r2SCAN run on BiAg3Rb2KSb in #160 finished: electron effective mass = 0.33 electron masses